Calculated properties

## Sc4SiPS2 in I-4m2, (100) surface, 5.2 Å film
r2SCAN results
surface energy γ: 0.8 J/m^2

## double perovskite Sr2AlTaO6, In-on-Sr substitution, In doping level: 25%
AM05 results
remark: doubtful
total magnetization of the cell: 0.321 μ_B
largest single-site spin moment (m_max): 0.142 μ_B

## TaIr3Si2 in P4/mmm
PBEsol results
elastic tensor component C33: 440.0 GPa
elastic tensor component C44: 122.5 GPa
ν (Hill average): 0.314
longitudinal acoustic velocity (polycrystalline average): 5.275 km s⁻¹
vt (polycrystal): 2.748 km s⁻¹
elastic Debye temperature θD: 381.7 K

## BeZn3Se3S in No. 160
r2SCAN results
effective mass of electrons: 0.18 mₑ

## Cs4O5At in No. 79
PBEsol results
D(E) averaged from about 0.4 eV below to about 0.4 eV above EF: 0.281 states/eV per atom

## NbSe4(100) slab in No. 124, slab thickness = 5.9 Å
PBEsol results
surface energy γ: 0.2 J/m^2

## PbS in P21/m, Au substituting for Pb (6-fold site), 1 in 16
SevenNet-0 (machine-learned potential) results
ΔE_sub: 1.1 eV

## Hf3S2SeTe3 in No. 157, two-dimensional crystal, 2L
r2SCAN+D3(BJ) results
calculated energy band gap: 0.2 eV

## Rh2Cu in No. 164, neutral Cu antisite on the Rh site, 27-atom cell, Rh-rich growth conditions
r2SCAN results
energy of formation: 0.0 eV

## Ta5Si3N in P63/mcm, V substituting for Ta (17-fold site), 10% V
rev-vdW-DF2 results
D(E) averaged from about 0.4 eV below to about 0.4 eV above EF: 0.425 states/eV per atom

## MgHgZn2Se4 in No. 8
vdW-DF-C09 results
atomic volume: 25 Å³ per atom

## Ba4Au2AsP in P2/m, neutral Cu interstitial, 32-atom cell
HSE06 results
remark: doubtful
total magnetization of the cell: 0.500 μ_B
largest single-site spin moment (m_max): 0.009 μ_B

## HgSb2(110) slab in No. 141, slab thickness = 10.3 Å
r2SCAN results
remark: doubtful
D(E) averaged from about 0.2 eV below to about 0.2 eV above EF: 0.374 states/eV per atom

## CsKSb3 in Fmmm, Sr substituting for K, 1 in 6
PBEsol results
ΔE_sub: -1.0 eV

## Ba7In3O2 in No. 10, Y-on-Ba substitution (site 3 of 4), sublattice concentration 1/14
r2SCAN results
ΔE_sub: -0.3 eV

## MgHg2Te3(010) slab in No. 44, slab thickness = 13.8 Å
PET-MAD-S 1.6+D3(BJ) (machine-learned potential) results
surface energy γ: 0.3 J/m^2

## K2Li2ThS4 in No. 12, Ba-on-K substitution, sublattice concentration 1/8
PBEsol results
remark: doubtful: the moment doesn't fit the electron count, so bands are partly filled on this k-mesh
calculated width of the largest electronic gap close to EF: 2.201 eV
calculated energy of the lowest unoccupied state relative to the highest occupied state: 0.000 eV

## NiCu2Al in P4/mmm
PBEsol results
elastic tensor component C33: 225.6 GPa
elastic tensor component C44: 100.1 GPa
ν (Hill average): 0.328

## ScSb5Se3Te6 in No. 1, neutral Sc antisite on the Sb site (site 2 of 5), supercell size: 30 atoms, reference: pure elements
HSE06+D3(BJ) results
remark: doubtful: it includes the strain energy of another functional's geometry
energy of formation: -3.5 eV

## Pt2Zn3Sn2 in No. 194, Ag-on-Zn substitution (9-fold site), sublattice concentration 1/18
r2SCAN+SOC results
remark: doubtful: it includes the strain energy of another functional's geometry
ΔE_sub: 0.9 eV

## Al4NP3 in No. 8
PET-MAD-S 1.6 (machine-learned potential) results
bulk elastic modulus: 99 GPa

## LaZnF5 in C2/c, neutral Cu interstitial, 28-atom cell
N12-SX results
calculated energy of the lowest unoccupied state relative to the highest occupied state: 1.884 eV
total magnetization of the cell: 1 μ_B
largest single-site spin moment (m_max): 0.334 μ_B

## In3Ga2Al3P8 in Pm
PBEsol results
remark: doubtful
static k value: 12

## La3AuGa3Ge2 in P-62m, (10-10) surface, 6.3 Å film
r2SCAN+D3(BJ)-ATM+SOC results
WF: 2.5 eV

## Ta3Mo5C4N4 in No. 8, P-on-C substitution (site 3 of 3), sublattice concentration 1/8
r2SCAN results
ΔE_sub: 1.1 eV

## Pd3Ag4(100) slab in No. 71, slab thickness = 4.2 Å
r2SCAN results
calculated energy band gap: 0.0 eV

## Rb2TaF2Br4 in No. 12
HSE06 results
remark: doubtful: it includes the strain energy of another functional's geometry
formation energy from the elements: -2.0 eV atom⁻¹

## Pt5S4Se3Te3 in No. 1, As-on-S substitution (site 4 of 4), sublattice concentration 1/8
rev-vdW-DF2 results
remark: doubtful: it includes the strain energy of another functional's geometry
ΔE_sub: 0.4 eV

## Hf5TaC6, slab model of the (010) surface, thickness ≈ 15 Å, indexed as {110} in the underlying cubic cell, Si substituted for the outermost C
HISS results
WF: 5.0 eV

## Sn2Si6C7Ge in No. 160, neutral Sn monovacancy (site 1 of 2), 48-atom simulation cell
r2SCAN results
mean outward displacement of first-shell atoms from the defect site: -0.065 Å
maximum host-atom displacement: 0.140 Å

## AlPSiS, neutral Si monovacancy in a sheet, 48-atom simulation cell
r2SCAN results
remark: doubtful
electron affinity χ: 5.6 eV

## Cs2PtF4Br2 in I4/mmm
PBEsol results
calculated energy band gap: 1.3 eV